When the neutral Ge vacancy (V<sub>Ge</sub>) (site 2 of 2) in Ge2 N8 Si3 Sn1 in Pm, monoclinic (28 atoms per supercell, pure elements as reference) is calculated with MACE-MPA-0 (machine-learned potential), the formation energy is 8.02 eV.
We ran SG4 on a neutral Si-on-As antisite (Si<sub>As</sub>) in As3 Mg1 Rh6 Si1 in P-6m2, hexagonal (33 atoms per supercell, pure elements as reference) (remark: doubtful: it includes the strain energy of another functional's geometry) and found that its formation energy is -0.68 eV.
We ran rVV10 on a neutral Mo-on-Cu antisite (Mo<sub>Cu</sub>) (next to 9 Al and 3 Mo) in Al8 Cu2 Mo1 Nb1 in P312, trigonal (36 atoms per supercell, pure elements as reference) (remark: doubtful: it includes the strain energy of another functional's geometry) and found that its formation energy is -0.96 eV.
We ran DFT-PBEsol on a neutral Hf vacancy in HfZr2O in Pnna (32-atom cell, from the pure elements) and found that its formation energy is 2.89 eV.
When the neutral H interstitial (H<sub>i</sub>) in Pd5 Pt1 in C2/m, monoclinic (Pt-rich environment, 36 atoms per supercell) is calculated with DFT-r2SCAN, the formation energy is 0.04 eV.
When a neutral Al-on-P antisite (Al<sub>P</sub>) (site 4 of 6) in Al4 B1 Ga1 P6 in P1, triclinic (24 atoms per supercell, pure elements as reference) is calculated with DFT-PBEsol, the formation energy is 4.02 eV.
When a neutral Te-on-Br antisite in Tl5Te2Br in I4/mcm (32-atom cell, from the pure elements) is calculated with DFT (LDA) (remark: doubtful: it includes the strain energy of another functional's geometry), the formation energy is 1.61 eV.
When a neutral Au vacancy (site 2 of 2) in Au6AgSn in P-6m2 (24-atom cell, from the pure elements) is calculated with DFT-r2SCAN, the formation energy is 0.24 eV.
We ran PET-OMat-S (machine-learned potential) on a neutral K vacancy in K2Li3I5 in C2/m (30-atom cell, from the pure elements) and found that its formation energy is 2.91 eV.
When the neutral K vacancy (V<sub>K</sub>) in Hg1 K2 Se4 Sn1 in I-42m, tetragonal (32 atoms per supercell, pure elements as reference) is calculated with SCAN+rVV10 (remark: doubtful: it includes the strain energy of another functional's geometry), the formation energy is 3.60 eV.
We ran DFT-r2SCAN on the neutral C vacancy (V<sub>C</sub>) in dolomite-type CaCoC<sub>2</sub>O<sub>6</sub> (40 atoms per supercell, pure elements as reference) and found that its formation energy is 6.03 eV.
When neutral interstitial S (S<sub>i</sub>) in S5 Se1 Zn6 in P1, triclinic (36 atoms per supercell, pure elements as reference) is calculated with r2SCAN+SOC (remark: doubtful: it includes the strain energy of another functional's geometry), the formation energy is 2.29 eV.
We ran DFT-HSE06 on the neutral F vacancy (V<sub>F</sub>) (site 2 of 2) in a sheet of F2 O1 Re1 (32 atoms per supercell, pure elements as reference) (remark: doubtful: it includes the strain energy of another functional's geometry) and found that its formation energy is 3.39 eV.
We ran DFT-HSE06 on the neutral O vacancy (V<sub>O</sub>) (site 1 of 4) in Ir2 La5 O12 in C2/m, monoclinic (38 atoms per supercell, pure elements as reference) (remark: doubtful: it includes the strain energy of another functional's geometry) and found that its formation energy is 3.12 eV.
We ran DFT-r2SCAN on the neutral Cr vacancy (V<sub>Cr</sub>) in CrCo<sub>2</sub>Ge Heusler alloy (32 atoms per supercell, pure elements as reference) and found that its formation energy is 1.86 eV.
When the neutral Se vacancy (V<sub>Se</sub>) (next to 3 Cd and 3 Mg) in Cd2 Mg1 Se5 Sn2 in Cm, monoclinic (30 atoms per supercell, pure elements as reference) is calculated with r2SCAN+SOC (remark: doubtful: it includes the strain energy of another functional's geometry), the formation energy is 2.85 eV.
We ran DFT-r2SCAN on the neutral O vacancy (V<sub>O</sub>) (next to 1 Fe) in F1 Fe1 O3 Sr2 in I4mm, tetragonal (28 atoms per supercell, pure elements as reference) and found that its formation energy is 5.33 eV.
We ran PET-MAD-S 1.6 (machine-learned potential) on the neutral S vacancy (V<sub>S</sub>) (next to 1 Mo and 2 W) in Mo1 S8 Ti1 W2 in Pmm2, orthorhombic (24 atoms per supercell, pure elements as reference) (remark: doubtful: it includes the strain energy of another functional's geometry) and found that its formation energy is 3.45 eV.
We ran OFR2 on the neutral N vacancy (V<sub>N</sub>) (next to 4 Mo and 1 Ta) in Mo1 N3 Ta2 in Pmc2<sub>1</sub>, orthorhombic (24 atoms per supercell, pure elements as reference) (remark: doubtful: it includes the strain energy of another functional's geometry) and found that its formation energy is 0.95 eV.
When a neutral Se-on-S antisite (site 3 of 4) in Zr2TiS4Se2 in Cm (36-atom cell, from the pure elements) is calculated with SevenNet-l3i5 (machine-learned potential) (remark: doubtful: it includes the strain energy of another functional's geometry), the formation energy is 0.34 eV.
When neutral interstitial As (As<sub>i</sub>) in Ag2 As2 Ca1 Sr1 in P-3m1, trigonal (24 atoms per supercell, pure elements as reference) is calculated with SevenNet-l3i5 (machine-learned potential), the formation energy is 1.10 eV.
When the neutral S vacancy (V<sub>S</sub>) (site 2 of 2) in S2 Se1 Te2 Zn5 in R3m, rhombohedral (40 atoms per supercell, pure elements as reference) is calculated with DFT-r2SCAN, the formation energy is 4.09 eV.
When a neutral In-on-Rh antisite (In<sub>Rh</sub>) (site 1 of 3) in Ca2 Ga3 In1 Rh4 in P-4m2, tetragonal (30 atoms per supercell, pure elements as reference) is calculated with r2SCAN+SOC, the formation energy is 1.67 eV.
When a neutral P-on-In antisite (site 1 of 4) in InGaP2 in R3m (48-atom cell, from the pure elements) is calculated with DFT-PBEsol, the formation energy is 1.95 eV.
When the neutral W vacancy (V<sub>W</sub>) (site 4 of 4) in Mo1 S10 W4 in R3m, rhombohedral (45 atoms per supercell, pure elements as reference) is calculated with optB88-vdW (remark: doubtful: it includes the strain energy of another functional's geometry), the formation energy is 5.70 eV.
When a neutral Ca-on-La antisite (Ca<sub>La</sub>) in Ca1 In1 La2 O1 in P4/mmm, tetragonal (30 atoms per supercell, pure elements as reference) is calculated with r2SCAN+D3(BJ), the formation energy is -0.06 eV.
When neutral interstitial Rh (Rh<sub>i</sub>) in F6 Hg1 Rh1 in R-3, rhombohedral (32 atoms per supercell, pure elements as reference) is calculated with DFT (LDA) (remark: doubtful: it includes the strain energy of another functional's geometry), the formation energy is -0.61 eV.
When the neutral Pd vacancy (V<sub>Pd</sub>) (7-fold site) in Pd2 Te3 in P-3m1, trigonal (Te-rich environment, 30 atoms per supercell) is calculated with r2SCAN+rVV10, the formation energy is 0.30 eV.
When the neutral Pt vacancy (V<sub>Pt</sub>) (12-fold site) in P1 Pt5 Sn1 in P4/mmm, tetragonal (28 atoms per supercell, pure elements as reference) is calculated with DFT-r2SCAN, the formation energy is 0.06 eV.
When the neutral Ca vacancy (V<sub>Ca</sub>) (13-fold site) in Ca3 Ge4 Mg4 in C2/m, monoclinic (33 atoms per supercell, pure elements as reference) is calculated with DFT-HSE06 (remark: doubtful: it includes the strain energy of another functional's geometry), the formation energy is 2.06 eV.
When the neutral N vacancy (V<sub>N</sub>) in Mn2 N1 Ru1 Zn1 in P4/mmm, tetragonal (40 atoms per supercell, pure elements as reference) is calculated with r2SCAN+rVV10 (remark: doubtful: it includes the strain energy of another functional's geometry), the formation energy is 0.60 eV.
When the neutral Li interstitial (Li<sub>i</sub>) in Ba4 Bi2 O1 in P2<sub>1</sub>/m, monoclinic (28 atoms per supercell, pure elements as reference) is calculated with DFT-HSE06 (remark: doubtful: it includes the strain energy of another functional's geometry), the formation energy is 0.70 eV.